DFT results

- B2Ni6Si [Immm], fluorine at an interstitial site: r2SCAN meta-GGA binding energy of one added F atom -0.93 eV, volume that one added F atom takes up 12.1 Å³, change of the cell's net moment with one F atom added 0.00 μB